Crystal & System & Method & Remark & Nuclear quadrupole coupling constant C_Q of ⁶⁷Zn [MHz] \\
\hline
glassy InGaZnO$_4$ & Zn atom (bonded to 4 O; 2.76 Å from the defect) at interstitial H (charge +1; as a hydroxyl; nearest metals Zn at 2.3 Å, In at 2.5 Å, Zn at 2.6 Å, Ga at 2.6 Å and Zn at 2.8 Å) & LAK on r2SCAN geometries & such values missed their lab check; a learned potential made the glass; the sign means little, as η is near 1 & -18.7 \\